Within r²SCAN+rVV10, Sr2SiSe2S2 [P21/m] is found to have a volume of 26 Å³ per atom.